Calculated properties

t-HfO2 (112) slab in vacuum (P42/nmc, 8 cation layers), indexed with a = 3.6 Å, b = 3.6 Å, c = 5.2 Å, O adatoms in a peroxo configuration, 3 per 36 Å² cell on each face by one-shot HSE06 on r²SCAN+rVV10 orbitals and geometries (remark: not checked against measurements; it may have no barrier to the lower form; only metastable; the k-mesh can miss a band edge) → ionisation energy I (mean of top and bottom faces) 8.18 eV, Eea averaged over the two sides 3.49 eV, calculated E_gap (counting any surface states) 4.7 eV
a free-standing (101) film of 5 cation layers cut from tetragonal (P42/nmc) ZrO2, indexed on a 3.6 × 3.6 × 5.2 Å cell, 1×2 cell, bare by r²SCAN+rVV10 (remark: the same calculation in HSE06 missed its lab check; the k-mesh can miss a band edge) → ionisation energy I from bulk Ev (mean of top and bottom faces) 7.54 eV